Computed values

| crystal | space group | case | theory | remark | result |
|---|---|---|---|---|---|
| formation of cyclo[CH2CH2CH2CH2CH2CH]* and H* from cyclo[CH2CH2CH2CH2CH2CH2]* on the Mo(321) facet | - | - | rev-vdW-DF2 | - | dTS(C-H), breaking bond 1.55 angstrom; ν_imag of the transition state (magnitude, slab frozen) 914 cm-1; net QTAIM charge on the adsorbate in the transition state -0.36 e; zero-point energy contribution to the forward activation barrier -0.20 eV |
| GaAs | - | Si_{Ga}-O_{As} pair, charge +2, atom: O with 1 Si at 1.63 Å and 1 Ga at 1.99 Å, part of the defect | r2SCAN | - | ground-state partial charge on oxygen from Bader analysis -1.47 e |
| non-polar orthorhombic (Pbcn) HfO2 with Mo on 6.25% of the cation sites and compensating vacancies on 3.12% of the cation sites | - | stress-free, one quasi-random Hf29Mo2O64 cell | r2SCAN+rVV10 | not checked against measurements | computed electronic band gap (counting any defect levels) 2.6 eV |
| isolated neutral Pd–Au atom pair | - | lowest state found, a positive value means Au is the positive end of the dipole | scalar-relativistic r2SCAN | - | μ(R = 0.4 Å) 0.43 D; μ(R = 0.45 Å) -1.16 D; μ(R = 0.5 Å) -2.29 D; μ(R = 0.6 Å) -1.70 D; μ(R = 0.7 Å) -1.12 D; μ(R = 0.8 Å) -0.73 D |
| α-cristobalite SiO2(101) with 4.9 Q³ silanols/nm² | - | N atom (in C10H29N4Ta; bonded to H, 2 C and Ta; donating an H bond to O; one of 2 alike) of reacted Ta(NtBu)(NMe2)3 (turned into C10H29N4Ta (with H2 from the slab, on O)), 0.61 nm⁻² coverage | r2SCAN ΔSCF on r2SCAN+rVV10 geometries | its lab check passed, but had no case like this; other products may be lower | N 1s core-level binding energy (CLBE, from the surface's pre-adsorption vacuum level, aligned to one measured peak) 405.49 eV |
| otherwise H-terminated Si(001)-2×1 | - | band of the bend of CH bonded to C and Si (the 3rd highest in wavenumber of 3 such; one mode per cell) at the reacting site after the step C2H2(g) → C2H2* (at the two atoms of one dimer (bare Si and bare Si)), 2.4 nm² supercell | rev-vdW-DF2 | not checked against measurements; the product may have lower forms | integrated IR absorption intensity per cell, polarised along the surface normal 0.2 km/mol |
| cubic Cu | No. 225 | Al_Cu–Ti_Cu defect pair, supercell size: 108 sites | RPBE on rescaled r2SCAN geometries | the same calculation in r2SCAN missed its lab check on indium's pairs in Cu and Ag | Eb of the most stable configuration found (Eb > 0 for attraction) 0.046 eV |
| gas-phase dissociative ionization e⁻ + MeNHNH2 → CH3NNH2 + H⁺ + 2 e⁻ | - | parent molecule: methylhydrazine | r2SCAN-D4//ωB97X-D3(BJ) | - | Eth (thermochemical, 0 K) 16.66 eV |
| amorphous InGaZnO4 | - | O atom (bonded to 2 In, 1 Ga and 1 Zn; 3.09 Å from the defect) at an O vacancy holding one H (charge +1; as H on metal; the missing O was bonded to 1 In, 1 Ga and 1 Zn; nearest metals Ga at 2.0 Å, Zn at 2.0 Å, In at 2.5 Å, Zn at 3.2 Å and In at 3.4 Å) | LAK on r2SCAN geometries | such values missed their lab check; a learned potential made the glass | ¹⁷O QCC (C_Q) -2.45 MHz |
| hydroxylated anatase TiO2(001) with 4.7 μ1-OH per nm² | - | etch step *Ti + *OH + HBr(g) → *Ti-Br + H2O(g) (HBr turning OH into H2O), surface unit cell of 1.28 nm² | RPBE//r2SCAN+rVV10 | not checked against measurements; a barrierless path may exist; a higher saddle may lie on the way; the saddle covers only a later part of the step | activation energy from the initial state 0.60 eV; transition-state energy relative to the separated reactants 0.40 eV |
| the gas-phase dissociative electron attachment e⁻ + Ni(allyl)2 → Ni(allyl)⁻ + allyl | - | - | ωB97M-V//ωB97X-D3(BJ) | not checked against measurements | Eth (thermochemical, 0 K) 2.70 eV |
| SiGe (F-43m) with In on 1.56% of the Si sites (3.7×10²⁰ cm⁻³) | - | ordered alloy, periodic array of neutral dopants, at the undoped r2SCAN lattice, no spin-orbit coupling | r2SCAN | the same calculation in HSE06 missed its lab check | computed band gap change of the undoped host at the same hole concentration in a jellium background 0.008 eV; optical effective mass m*_opt of the dopant-free host with as many holes and a uniform neutralizing background 0.299 m₀; unscreened plasma energy of the undoped host at the same hole concentration with a jellium background 1.30 eV |